Computed values

CdPdMg [#164]; r²SCAN; bulk modulus 91 GPa